DFT results

At the HSE06 ΔSCF on r²SCAN+rVV10 geometries level, a surface Hf atom (bonded to 4 F and O, and to 2 N of the adsorbate; 0.1 Å below the adsorbate-free surface's top heavy atom) beside intact adsorbed SiH(NMe2)3 on fluorinated monoclinic HfO2(-111) surface (18.3 F/nm²) (coverage 0.76 per nm²) (remark: its lab check passed, but had no case like this; the surface is metastable, as it has a lower form; its calibration, in a metal, may not carry over; a bond of the surface opens; less sure for a transition metal in a compound) shows an EB(Hf 4f7/2) (adsorbate-free surface E_vac = 0, calibrated to one experimental line) of 25.01 eV.